Computed values

| crystal | space group | case | method | remark | result |
|---|---|---|---|---|---|
| phi-AgIn2 | I4/mcm, tetragonal | Au substitutional on Ag, 1 of 8 replaced | DFT (r2SCAN) | - | doped-site bond distance d_avg, averaged over the 10 nearest neighbours 2.930 Å; atomic volume change ΔΩ/Ω0 -0.100 % |
| MnP-type platinum silicide | - | Re substitutional on Pt, 1 of 16 replaced | DFT (r2SCAN) | - | doped-site bond distance d_avg, averaged over the 10 nearest neighbours 2.649 Å; atomic volume change ΔΩ/Ω0 -0.407 % |
| orthorhombic Mg5PdZn2 | Fmmm, orthorhombic | Ni substitutional on Pd, 1 of 4 replaced | DFT-PBEsol | - | doped-site bond distance d_avg, averaged over the 10 nearest neighbours 2.848 Å; atomic volume change ΔΩ/Ω0 -0.578 % |
| tetragonal YMn4Al8 | I4/mmm, tetragonal | Fe substitutional on Mn, dopant: Fe, 25% | DFT (r2SCAN) | doubtful: the cells may be in different spin or electronic states, so their differences needn't come from the stated change | doped-site bond distance d_avg, averaged over the 10 nearest neighbours 2.588 Å |